{"formula": "bare Cu(111) versus methylated amorphous SiO2 (a model of SiOCH), with 2.8 Si-CH3 and 1.4 OH per nm²", "case": "initial uptake of bis(ethylcyclopentadienyl)ruthenium after the inhibitor (tert-butyl)(dimethylamino)dimethylsilane (100 Pa; a full layer wherever it stays), precursor at 10 Pa", "xc": "transition-state theory on r2SCAN+rVV10 (no better than guessing on published processes)", "remark": "this method missed its lab check on sticking probabilities; first steps on ideal surfaces, not a film's selectivity; one patch of a glass that a learned potential made; the slab may have a lower form; this approach missed its lab check on selectivity; uptake on Cu(111) may be too high; uptake on SiOCH may be too high", "log10 of the uptake rate on Cu(111) over that on SiOCH (250 °C)": 20.6, "log10 of the uptake rate on Cu(111) over that on SiOCH (350 °C)": 16.8}